First-principles data

When tricarbonyl(cycloheptatriene)molybdenum adsorbed on a full inhibitor layer of aniline (bound by aniline → C6H6N* + ½ H2; 4.5 per nm²) on bare TiN(100) (1.78 nm² cell) is calculated with transition-state theory on optB88-vdW//r²SCAN+rVV10 (remark: not checked against measurements; with estimated vibrations), the log10 of the rate constant of molecular desorption in s⁻¹ (150 °C) is 11.7 and the log10 of the rate constant of molecular desorption in s⁻¹ (250 °C) is 12.9. We ran transition-state theory on r²SCAN+rVV10 on TiI4 adsorbed on a full inhibitor layer of butanethiol (bound by BuSH → C4H9S* + ½ H2; 6.1 per nm²) on bare Cu(111) (1.48 nm² cell) (remark: not checked against measurements; with estimated vibrations) and found that its log10 of the rate constant of molecular desorption in s⁻¹ (250 °C) is 12.8. When tetrakis(dimethylamido)molybdenum adsorbed on a full inhibitor layer of bis(dimethylamino)dimethylsilane (bound by SiMe2(NMe2)2 + H* → SiC4H12N* + C2H7N; 2.1 per nm²), less one molecule per cell, on amorphous SiO2 film surface with an areal OH density of 4.1/nm² (1.45 nm² periodic slab model) is calculated with transition-state theory on optB88-vdW//r²SCAN+rVV10 (remark: not checked against measurements; one patch of a glass that a learned potential made; the reference layer relaxed to a lower form; the slab has a lower form; with estimated vibrations), the log10 of the rate constant of molecular desorption in s⁻¹ (150 °C) is 8.0, the log10 of the rate constant of molecular desorption in s⁻¹ (250 °C) is 10.0 and the log10 of the rate constant of molecular desorption in s⁻¹ (350 °C) is 11.4.